Computed values

DFT (PBEsol) gives BrCl3GaNa [Cm, #8] (-3.6% axial strain along [010] at fixed cross-section) a conduction-band effective mass of 0.62 m_0.

DFT (PBEsol) predicts that Ag2Sc2SeTe3 [Pc, #7] has a conduction-band effective mass of 1.07 m_0.

DFT-LDA gives C26H8Br2F14N2O4 [P-1] a conduction-band effective mass of 1.99 m_0.

vdW-DF-cx gives Cd4Se3Te [Cm, #8] (biaxially strained by +1.2% in the (100) plane) a conduction-band effective mass of 0.06 m_0.

SCAN+rVV10 predicts that BGaN2 [P-4m2, #115] has a conduction-band effective mass of 0.46 m_0.

r2SCAN meta-GGA predicts that Ca2SnO4 (calcium orthostannate) [Pbam, #55] ((010) in-plane biaxial strain of +3%, no out-of-plane cell relaxation) has a conduction-band effective mass of 0.37 m_0.

r2SCAN meta-GGA predicts that Al5As4In2P3 [R3m, #160] (pressurized to 1 GPa) has a conduction-band effective mass of 0.35 m_0.

r2SCAN meta-GGA predicts that Ag2MgSe4Ti [I-4, #82] (remark: doubtful) has a conduction-band effective mass of 1.09 m_0.

vdW-DF-C09 gives Hg2PbTe4Zn [I-4, #82] a conduction-band effective mass of 0.22 m_0.

DFT (PBEsol) gives Pb3Te7Zn4 [Cm, #8] a conduction-band effective mass of 0.63 m_0.

r2SCAN+rVV10 predicts that Se4TeZr [C2/m, #12] has a conduction-band effective mass of 0.15 m_0.

GLLB-SC gives C12H12N2Se2 [P-1, #2] a conduction-band effective mass of 2.14 m_0.

HSE06 hybrid DFT gives Cd4Se5Sn [I-4, #82] (at the lattice parameters of Cd4ZnSe5) a conduction-band effective mass of 0.50 m_0.

r2SCAN meta-GGA predicts that Be4Hg3S6Se [R3m, #160] has a conduction-band effective mass of 0.23 m_0.

DFT (PBEsol) predicts that AgAlBr3H [P1, #1] has a conduction-band effective mass of 0.93 m_0.

r2SCAN meta-GGA predicts that Br3LiNa2O3W [R3, #146] has a conduction-band effective mass of 1.64 m_0.

OFR2 predicts that Ag2AlTlS4 [I-4] has a conduction-band effective mass of 0.13 m_0.

TPSS gives HfPtS3Te [P3m1, #156] (remark: doubtful: the gap is so narrow that the bands may be inverted) a conduction-band effective mass of 0.62 m_0.

r2SCAN meta-GGA gives RbCuF6 [R-3] (remark: doubtful) a conduction-band effective mass of 5.07 m_0.

r2SCAN meta-GGA gives LaTlSe2 [R-3m] a conduction-band effective mass of 1.26 m_0.

rVV10 gives C2H6Se6 [P21/c, #14] (-1.5% axial strain along [010] at fixed cross-section) a conduction-band effective mass of 1.25 m_0.

TM gives orthorhombic germanium selenide a conduction-band effective mass of 0.26 m_0.

mBJ gives ScHI2 [R3m] (+4.5% shear strain between [1-100] and [0001]) (remark: doubtful) a conduction-band effective mass of 1.41 m_0.

MS-PBEl gives CoK5O2Se [P4/mmm, #123] a conduction-band effective mass of 0.85 m_0.

rVV10 gives C2H6Zn [P21/c, #14] (pressurized to 0.5 GPa) a conduction-band effective mass of 0.66 m_0.

PBEsol+D3(BJ) gives Ba2O3Zn [Immm, #71] a conduction-band effective mass of 0.54 m_0.

r2SCAN meta-GGA predicts that MgIn2Se2Te2 [C2] (-3.6% biaxial strain in the (001) plane) has a conduction-band effective mass of 0.18 m_0.

r2SCAN meta-GGA gives Li2ZnSnS4 [P-42c] a conduction-band effective mass of 0.37 m_0.

HLE16 gives W3S2Se4 [P3m1] (+1.5% uniaxial strain along [11-20], other dimensions held) a conduction-band effective mass of 0.53 m_0.

BLYP predicts that Sc3GaAl2N6 [Cm] (+0.8% uniaxial strain along [001]) has a conduction-band effective mass of 0.85 m_0.

r2SCAN meta-GGA gives pyrite-type N2Si (uniaxially strained by -1.2% along [001]) a conduction-band effective mass of 0.65 m_0.

As measured, unstrained InSe (phase not stated) has an electron mass of 0.143 m_e. HSE06+D3 gives InSe (indium monoselenide) [C2/m, #12] (biaxially strained by -1.5% in the (100) plane) (remark: doubtful) a conduction-band effective mass of 0.24 m_0.